DFT results

AgNbO$_5$Ti (space group Pnma) / r²SCAN / V/N 13.4 A^3/atom
CaMn$_3$O$_4$ (space group Pmn2$_1$) / r²SCAN / V/N 13.9 A^3/atom
Cs2Cm2O5 (space group P2/m) / r²SCAN / E$_f$ -2.44 eV atom⁻¹
B$_2$TaZr$_4$ (space group C2/m) / r²SCAN / density ρ 7.93 g cm⁻³ / formation energy with respect to competing phases 55 meV per atom / energy of cohesion 6.58 eV atom⁻¹ / DOS at E$_F$ 0.45 per eV per atom
Co$_2$LiRh (space group P$\bar{3}$m1) / r²SCAN / calculated bandgap 0.00 eV
La4RhH8 (space group Pm-3m) / r²SCAN / E$_f$ -0.58 eV atom⁻¹
Fe$_2$GaTi (space group Fm$\bar{3}$m), double counting: fixed, kelvin: 600 / PBEsol+DMFT at 600 K with a fixed double counting, paramagnetic / calculated paramagnetic-phase band gap from dynamical mean-field theory 0.0 eV / ratio of the DMFT effective mass to the band mass 1.70 / DMFT electronic specific heat coefficient per formula unit 22.7 mJ/(mol K²) / largest screened local moment along one axis from paramagnetic DMFT 0.60 μB / largest instantaneous local magnetic moment along one axis from DMFT 1.85 μB
LaYMn2As2Te2 (space group Pmm2), (101) surface / r2SCAN+rVV10 / surface energy per unit area 0.90 J m⁻²
A-La$_2$O$_3$(0001) / r²SCAN / surface energy per unit area 0.80 J m⁻²
Mn$_3$SiTaW (space group P6$_3$mc) / r²SCAN / calculated bandgap 0.00 eV
O$_6$PtTi$_2$ (space group P$\bar{3}$1m) / r²SCAN / E$_f$ -2.33 eV atom⁻¹
B$_6$LiSi (space group Cmce) / r²SCAN / calculated bandgap 1.87 eV
RuWO4N (space group P-1) / r2SCAN+rVV10 / E$_f$ -1.48 eV atom⁻¹
GaO$_2$Ta (space group Pmma) / r²SCAN / E$_f$ -2.15 eV atom⁻¹
HfN$_5$NiY$_3$ (space group P2$_1$/c) / r²SCAN / E$_f$ -1.63 eV atom⁻¹
C$_7$FeTi$_6$ (space group R$\bar{3}$), double counting: fixed, bands: pbesol, kelvin: 600 / PBEsol+DMFT at 600 K with a fixed double counting / magnetic-ion contribution to the states at the poorer edge of the DMFT gap (0 if there is no gap or a wide band sets it) 0.00 %
1T-Se$_2$Sn (space group P$\bar{3}$m1) / r2SCAN+rVV10 / total magnetic moment per atom 0.00 μ_B/atom
GaMoNbO$_7$ (space group Cm) / r2SCAN+rVV10 / E$_f$ -2.27 eV atom⁻¹
B$_2$Ti (space group I4$_1$/amd) / r²SCAN / E$_f$ -1.09 eV atom⁻¹ [measured: B2Ti (P6/mmm): formation enthalpy = -77.4 kcal/mol (298 K, oxygen bomb calorimetry)]
V3As2O9 (space group P21) / r2SCAN+U / modulus of rigidity (G) 34 GPa / Young's modulus E 82 GPa
HfMoFe5Al3 (space group C2/m) / r²SCAN / E$_f$ -0.16 eV atom⁻¹
O$_4$PtSi (space group Imma) / r²SCAN / E$_f$ -1.61 eV atom⁻¹
CdInMoO$_6$Sn (space group R3) / r2SCAN+U / largest atom-resolved magnetic moment 1.80 μB / lowest energy among non-FM spin configurations, referenced to FM -1.1 meV per magnetic atom
Mn$_2$O$_9$P$_2$V (space group I4cm) / r2SCAN+U+rVV10 / modulus of rigidity (G) 15 GPa / Young's modulus E 42 GPa
Ba2CuCoN2 (space group P21/c) / r²SCAN / V/N 20.9 A^3/atom
AuInTe2 (space group I-42m) / r²SCAN / incompressibility 19 GPa
Al$_8$Mg$_{17}$Ni$_8$O$_{17}$Si (space group P4/mmm) / r²SCAN / E$_f$ -2.15 eV atom⁻¹
Cu11V4O16 (space group P-4m2) / r²SCAN / density ρ 5.35 g cm⁻³ / formation energy with respect to competing phases 39 meV per atom / energy of cohesion 4.85 eV atom⁻¹ / DOS at E$_F$ 0.32 per eV per atom
FeNTi$_3$ (space group Pm$\bar{3}$m) / GGA-PBEsol / calculated bandgap 0.00 eV
GeNiV (space group Pnma) / GGA-PBEsol / density ρ 7.99 g cm⁻³ / formation energy with respect to competing phases -1 meV per atom / DOS at E$_F$ 0.91 per eV per atom
GeS$_7$TaW (space group P1) / r2SCAN+rVV10 / V/N 22.4 A^3/atom
Re3Al (space group Pm-3n) / GGA-PBEsol / incompressibility 307 GPa